Simulation summary

## reaction WBr5* + SiI3* → WBr4* + SiBrI3* on the Si-terminated tetragonal WSi2(112) surface
r2SCAN+rVV10//rev-vdW-DF2 results
remark: this method puts whole depositions too far uphill; the surface itself rearranges; an adsorbate has partly split
reaction energy at infinite separation of the adsorbed species: 0.12 eV

## the reaction CH2OH* → CHOH* + H* on N/Ti-terminated TiN(100)
optB88-vdW//rev-vdW-DF2 results
remark: not checked against measurements
reaction energy at infinite separation of the adsorbed species: 1.18 eV

## the reaction CH2NH2* → CHNH2* + H* on Mo/Si-terminated tetragonal MoSi2(110)
optB88-vdW//rev-vdW-DF2 results
remark: not checked against measurements
reaction energy at infinite separation of the adsorbed species: 0.27 eV

## surface reaction SiH3SiH2(a) → SiH3(a) + SiH2(a) on ZrSi2(021) terminated by Si (cell with c < a < b)
RPBE//rev-vdW-DF2 results
remark: not checked against measurements
reaction energy at infinite separation of the adsorbed species: -0.70 eV

## formation of Al(N(CH3)2)2I* and TiI3* from Al(N(CH3)2)2* and TiI4* on the Al termination of Al3Ti(110)
optB88-vdW//rev-vdW-DF2 results
remark: this method puts whole depositions too far uphill
reaction energy at infinite separation of the adsorbed species: -0.27 eV

## CH2C(C)C(C)CO(a) → CH2C(C)CC(a) + CO(a) on the ruthenium (0001) surface
RPBE//rev-vdW-DF2 results
remark: not checked against measurements
reaction energy at infinite separation of the adsorbed species: -0.62 eV

## pristine Co(0001), reaction WF6 → WF5* + F*, surface cell area 0.84 nm²
r2SCAN+rVV10 results
remark: not checked against measurements
energy of the adsorbed products relative to the separated reactants, with surface annealing: -1.29 eV

## Co/Si-terminated CoSi(100): SiI3OC(CH3)(CHC(CH3)(O))* -> SiI2OC(CH3)(CHC(CH3)(O))* + I*
rev-vdW-DF2 results
remark: not checked against measurements; a lower, chelated state may have been missed; an adsorbate has partly split
reaction energy at infinite separation of the adsorbed species: -1.61 eV